Computed values

r2SCAN on r2SCAN+rVV10 geometries gives the reaction Si-O + HBr → Si-Br + H-O of one molecule with one Si-O bond in phosphorus-doped oxide (PSG) with 1 P per 8 Si (Si32P4O74 cell) (at one 1.63 Å bond picked for a low transition state, with the attacked Si bonded to 4 O, and the leaving O to 2 Si at an angle of 126° to the bond) (remark: the same calculation in r2SCAN+rVV10 missed its lab check on reaction energies; the glass is a bond-switching model; the attacked bond doesn't fully break) a ΔE_rxn (vs. free molecule + empty glass, negative = favourable) of 0.62 eV.
harmonic transition-state theory on RPBE//rev-vdW-DF2 predicts that the reaction Ru(chd)(CO)3* + O* → Ru(cyclo[CH2CHCHCHCHCH])(CO)3* + OH* on Ru(0001) precovered with 5.0 O per nm² (1.59 nm² cell, chd: 1,3-cyclohexadiene) (remark: may be too fast, as any rise to the separated fragments isn't counted) has a log10 of the forward reaction rate per site in s⁻¹ at unit coverages and 200 °C of 1.6, a log10 of the forward reaction rate per site in s⁻¹ at unit coverages and 300 °C of 3.8 and a log10 of the forward reaction rate per site in s⁻¹ at unit coverages and 400 °C of 5.4.
scalar-relativistic r2SCAN gives a two-atom system of uncharged Si and Ti in free space (lowest electronic state found, positive if the Ti end is positive) a dipole moment at a separation of 1.6 Å of 1.70 D, a dipole moment at a separation of 1.8 Å of 2.79 D and a dipole moment at a separation of 2 Å of 3.79 D.
detailed balance with unit sticking on rev-vdW-DF2 predicts that CH3CH(CH3)NCHCH3 adsorbed on the (111) facet of CoSi2 with Si as the terminating layer (remark: this method missed its lab check on binding energies) has a log10 of the desorption rate constant in s⁻¹ at 200 °C of 6.7, a log10 of the desorption rate constant in s⁻¹ at 300 °C of 8.8 and a log10 of the desorption rate constant in s⁻¹ at 400 °C of 10.3.
rev-vdW-DF2 predicts that an ordered monolayer of the carboxylic acid C9H18O2 (R-COOH → RCOO* + H*, R = octyl, H* on a surface anion) on pristine (001) facet of monoclinic-phase HfO2 (3.79 molecules per nm², 1 per cell) (remark: not checked against measurements; includes a rearrangement of the surface) has a SAM formation energy per molecule vs the unfunctionalized surface and gas-phase precursor (negative if exothermic) of -2.96 eV and a grafting energy per unit area from the vapour onto the ungrafted surface (negative = favourable) of -11.2 eV/nm².
r2SCAN gives Mn on Si's site in 3C-SiC in F-43m (charge +1, 2 unpaired electrons) a Mn self-force constant (same in all directions) of 22.5 eV/Å².
r2SCAN gives the 24 Ga atoms in InGaZnO4 in the amorphous phase (defect-free, quenched sample 6) (remark: such values missed their lab check; a learned potential made the glass) a mean absolute ⁷¹Ga quadrupolar coupling constant C_Q over all sites of 15.0 MHz, an average magnitude of C_Q(⁷¹Ga) for the 10 Ga atoms bonded to 4 O of 14.0 MHz and an average magnitude of C_Q(⁷¹Ga) for the 12 Ga atoms bonded to 5 O of 16.3 MHz.
PBEsol gives full-Heusler YPd2Pb (r2SCAN structure) (remark: the lattice has imaginary phonons at 295 K in one or more functionals) a ⟨v_F⟩ of 6.56 ×10⁵ m/s.
PBE0-D3(BJ)/SMD//B3LYP-D4 predicts that H3PO4-mediated Ga–Sb bond scission in the GaSb model cluster Ga(OH)2(H2O)-SbH2 in water (3 further explicit waters, etchant at 1 mol/L, a path on which the metal first binds the new group) (remark: this method missed its lab check; includes the metal's uptake of water; the metal may hold too few waters) has a reactant-complex free energy at 25 °C, referenced to the free reactants of -32.5 kJ mol⁻¹, a first transition-state free energy referenced to the reactants at infinite separation (gallium–oxygen bond formation, 25 °C) of 5.1 kJ mol⁻¹, a Gibbs free energy at 25 °C of intermediate Int1 (after the metal binds a new ligand other than water, before bond cleavage) referenced to the infinitely separated reactants of -37.6 kJ mol⁻¹, a Gibbs energy ΔG at 25 °C of transition state 2 (2 hydrogen transfers) referenced to infinitely separated reactants of 45.2 kJ mol⁻¹, a relative free energy of the bond-intact second intermediate bearing a new non-aqua ligand on the metal (25 °C, sum of isolated reactants set to zero) of 19.0 kJ mol⁻¹ and a Gibbs energy ΔG of the Ga–Sb bond-breaking transition state TS3 at 25 °C referenced to infinitely separated reactants of 40.0 kJ mol⁻¹.
transition-state theory on rev-vdW-DF2//r2SCAN+rVV10 gives the reaction Ti(NMe2)4 → Ti(NMe2)3* + NMe2* (dissociative adsorption) on bare Mo(110) (1.12 nm² cell) (remark: r2SCAN+rVV10 missed its lab check on barriers) a common logarithm of the rate constant in s⁻¹ for the adsorbed reactant to cross the barrier at 100 °C of 6.4, a common logarithm of the rate constant in s⁻¹ for the adsorbed reactant to cross the barrier at 200 °C of 7.7, a common logarithm of the rate constant in s⁻¹ for the adsorbed reactant to cross the barrier at 300 °C of 8.5 and a common logarithm of the rate constant in s⁻¹ for the adsorbed reactant to cross the barrier at 400 °C of 9.1.
r2SCAN+rVV10 predicts that dicobalt hexacarbonyl tert-butylacetylene adsorbed on α-cristobalite SiO2(101) with 4.9 Si-CH3 per nm² (coverage 0.61 per nm², intact) has a minimum nonbonded O(ads)···H(surf) distance of 2.58 Å.
r2SCAN+rVV10 predicts that lone Ta atom on a substrate-free pristine 1H-MoTe2 single layer (at its deepest site) has a normal distance to the central plane of the 2D layer of 0.00 Å, an electrons lost by Ta according to Bader charge analysis of 1.17 e, a Hirshfeld magnetic moment of Ta of 0.13 Bohr magnetons, a total magnetic moment of 1 Bohr magnetons, a shortest tantalum–molybdenum distance of 2.65 Å and a shortest tantalum–tellurium distance of 2.72 Å.
HSE06 gives Cl on O's site in anatase TiO2 in I41/amd a nearest-neighbour Cl–Ti distance, charge state +1 of 2.32 Å and a Δr(Cl) from the lattice site, q = +1 of 0.68 Å.
transition-state theory on rev-vdW-DF2//r2SCAN+rVV10 predicts that Si2Cl6 adsorbed on bare TiN(100) (1.16 nm² cell, gas at 10 Pa) (remark: not checked against measurements; the adsorbed molecule has a nearly broken bond) has a lg θ_eq for molecular adsorption at 250 °C, with no reactions considered of 0.0.
LDA predicts that perovskite SrTiO3 with 1 Hf for Ti in 4 formula units ((001) film at -3% biaxial strain, space group P4, pseudocubic axes a ≤ b, single domain at 0 K and fixed strain) (remark: the same calculation in r2SCAN+rVV10 missed its lab check; for one orientation of the dopants; the cell is polar, so this may be a frozen ferroelectric's response; omits the quantum motion that keeps real SrTiO3 non-polar) has an average static permittivity ⟨ε_s⟩ of 51.9, a static k value in the film thickness direction of 39.7, a static dielectric constant ε_0 in the a direction of 58.0, a b-axis static k value of 58.0 and a c-axis static κ of 39.7.
DD-RSH-CAM gives interstitial Si in As1 Ge1 Se1 in Pnna, orthorhombic (remark: a lower state may be missing; the guest may have taken a host atom's site; this method missed its lab check on levels) a zero-phonon energy for electron capture at a centre of charge +1 of 1.31 eV, a Franck–Condon shift for electron capture at charge +1 of 0.18 eV, a luminescence peak if a centre of charge +1 captures an electron radiatively of 1.13 eV and a PL band width W(300 K) for electron capture by the +1 state of 0.24 eV.
harmonic transition-state theory on RPBE//rev-vdW-DF2 predicts that *Mo(PF3)6 → *Mo(PF3)5 + *PF3 on the Si-terminated (110) facet of Mo3Si (remark: a ligand is bound by another atom than usual) has a log10 of the reverse rate coefficient in s⁻¹ per surface site at 300 °C, for unit coverages of the reacting species of 5.1.
ωB97M-V//ωB97X-D3(BJ) predicts that gaseous SnH2(iPr)⁺ (cation of: dihydrido(isopropyl)tin) has a ground-state multiplicity of 1.
optB88-vdW//rev-vdW-DF2 predicts that a layer of N(CH3)2 adsorbed on the silicon-terminated (210) face of HfSi (indexed with b < c < a) (1.07 nm² cell) (remark: not checked against measurements) has a mean formation energy per adsorbate at 0.9 per nm², referenced to CH4(g), NH3(g) and H2(g) of 0.87 eV, a mean formation energy per adsorbate at 1.9 per nm², referenced to CH4(g), NH3(g) and H2(g) of 0.83 eV, a mean formation energy per adsorbate at 2.8 per nm², referenced to CH4(g), NH3(g) and H2(g) of 0.84 eV, a mean formation energy per adsorbate at 3.7 per nm², referenced to CH4(g), NH3(g) and H2(g) of 0.83 eV, a mean formation energy per adsorbate at 4.7 per nm², referenced to CH4(g), NH3(g) and H2(g) of 0.95 eV and a mean formation energy per adsorbate at 5.6 per nm², referenced to CH4(g), NH3(g) and H2(g) of 1.29 eV.
PBE0-D3(BJ)/SMD//B3LYP-D4 predicts that the acid hydrolysis of the Si–Si bond in the silicon cluster model SiH(SiH3)(OH)-SiH3 by H3O⁺ in aqueous solution (3 further explicit waters, etchant at 1 mol/L, associative path) (remark: this method missed its lab check; a structure keeps a stray imaginary mode; probably too high, as the hydronium must stay beside the bond) has a relative Gibbs energy of the intermediate adduct (25 °C, separated reactants taken as zero) of 48.4 kJ mol⁻¹.
ωB97M-V/SMD//B3LYP-D4 predicts that the aqueous cleavage of the Si-O bond of Si(OH)3-OSO2OH (a cluster model of SiO2 in sulfuric acid) by acid hydrolysis with H3O⁺ (3 further explicit waters, etchant at 1 mol/L, associative path) (remark: this method missed its lab check; probably too high, as the hydronium must stay beside the bond) has a ΔG‡(25 °C, largest rise from reactants or any earlier minimum) of 32.9 kJ mol⁻¹, a lg(k/s⁻¹) per bond from Eyring theory at 25 °C and c(etchant) = 1 mol/L of 7.0 and a log10 k_Eyring (second order, per bond, k in L mol⁻¹ s⁻¹, dilute limit, 25 °C) of 7.0.
RPBE//rev-vdW-DF2 predicts that CH2OH on Rh(111) (remark: the same calculation in rev-vdW-DF2 missed its lab check) has an energy of formation from CH4(g), H2O(g) and H2(g) of 1.75 eV.
PBEsol on r2SCAN+rVV10 geometries predicts that perovskite SrTiO3 ((110) film clamped to the lattice of SrNbO3, space group Cc, pseudocubic axes a ≤ b) (remark: not checked against measurements) has an average oxygen Born charge along a of -3.04 e, an average Born effective charge of O along the b axis of -3.04 e and a mean Z*_cc(O) of -2.82 e.
HSE06-D3(BJ)//r2SCAN+rVV10 with a ωB97M-V cluster correction predicts that the reaction Si-H* + AlMe2(OiPr) → Si-AlMe(OiPr)* + CH4 (ligand exchange on a hydrogen-ended surface) on Si(111) with a monolayer of hydrogen (one H bound to each top Si) (1.15 nm² cell) (remark: not checked against measurements) has an activation energy from the adsorbed state of 1.49 eV, an E(TS) − E(separated reactants) of 0.91 eV, a reverse barrier from the adsorbed products of 1.79 eV and an overall energy barrier including desorption (largest rise from any state to a subsequent one) of 1.49 eV.
CCSD(T)//ωB97X-D3(BJ) predicts that the ionizing collision of an electron with a free MoS molecule yielding Mo + S⁺ + 2e (remark: not checked against measurements) has a reaction threshold energy from thermochemistry at 0 K of 13.98 eV.
PBEsol on HSE06 geometries predicts that an oxygen divacancy in sinoite (disilicon dinitride oxide) (charge +1, spin 1/2, about Cs symmetry, nucleus: O with 2 Si at 1.63 to 1.64 Å, 3.68 Å from the atom with the most spin, mean of 2 alike) (remark: this charge is never the stable one) has a ¹⁷O isotropic hyperfine coupling constant of -3.50 MHz, a ¹⁷O dipolar hyperfine coupling T (A∥ = a_iso + 2T) of -0.55 MHz, a ¹⁷O NQCC of -5.42 MHz and a ∫(ρ↑ − ρ↓) dV over the atom's Voronoi cell of 0.004 electrons.
PBEsol gives La-doped tetragonal (P42/nmc) Hf0.5Zr0.5O2 with La on 18.8% of cation sites and compensating vacancies on 4.69% of O sites (stress-free, one quasi-random Hf13Zr13La6O61 cell) (remark: not checked against measurements; the tetragonal cell is distorted, and is tetragonal only on average; nearer to cubic than to tetragonal) an ε_∞ (mean) of 5.22.
r2SCAN with HSE06 band edges gives Al incorporated on the Zn sublattice in zinc orthostannate in P4122, tetragonal (on the 4a site with 6 O neighbours at a mean 2.13 Å, in the growth that favours it most, with chemical potentials relative to the elements of -4.29 eV for Al and -0.48 eV for Zn) (remark: not checked against measurements) a formation energy at the VBM for charge state +1 of -2.63 eV and a ΔH_f (E_F = E_VBM + E_g/2) of -1.00 eV.
RPBE at r2SCAN's lattice predicts that B on Ga's site next to a vacancy of Ga in zinc-blende GaAs in F-43m (charge -3, Cs symmetry) has an average B–As bond length (4 bonds of the defect B, 64-site supercell, single k-point) of 2.163 Å.
binary-encounter-Bethe (BEB) theory on Hartree-Fock orbitals with an ωB97M-V threshold predicts that gaseous RuF2(CO)4 (name: tetracarbonyldifluororuthenium) (remark: not checked against measurements; Hartree-Fock's electronic state may differ from DFT's) has an electron-impact ionization rate constant (Maxwellian EEDF, T_e = 2 eV) of 1.2e-16 m³/s, an electron-impact ionization rate constant (Maxwellian EEDF, T_e = 3 eV) of 1.2e-15 m³/s, an electron-impact ionization rate constant (Maxwellian EEDF, T_e = 5 eV) of 1e-14 m³/s and an electron-impact ionization rate constant (Maxwellian EEDF, T_e = 10 eV) of 7.1e-14 m³/s.
transition-state theory on HSE06-D3(BJ)//r2SCAN+rVV10 predicts that the reaction [C2H3O2]* + Ru(dmpd)2 → dmpd* + [C2H3O2]Ru(dmpd) (Ru(dmpd)2 = bis(2,4-dimethylpentadienyl)ruthenium) at a full inhibitor layer of acetic acid (bound by AcOH + NH2* → C2H3O2* + NH3; 4.3 per nm²), less one molecule per cell, on amorphous Si3N4 with surface densities of 4.3 NH2 and 4.3 NH per nm² (1.16 nm² cell, gas at 10 Pa) (remark: not checked against measurements; from a constrained structure, not a true saddle; its edge-sharing tetrahedra may be unusually reactive; one patch of a glass that a learned potential made; the final products' energy is unknown; the slab has a lower form; with estimated vibrations) has a log10 of the net turnover frequency in s⁻¹ at 150 °C, neglecting competing reactions of -48.5, a log10 of the net turnover frequency in s⁻¹ at 250 °C, neglecting competing reactions of -39.7 and a log10 of the net turnover frequency in s⁻¹ at 350 °C, neglecting competing reactions of -33.6.
r2SCAN predicts that beryllium- and zirconium-codoped wurtzite GaN, with 16.7% and 16.7% of cation sites occupied, respectively (stress-free, one quasi-random Ga32Be8Zr8N48 cell) (remark: the same calculation in r2SCAN+rVV10 missed its lab check) has an ion-clamped dielectric constant perpendicular to c of 5.89 and an out-of-plane optical dielectric constant (parallel to c) of 6.04.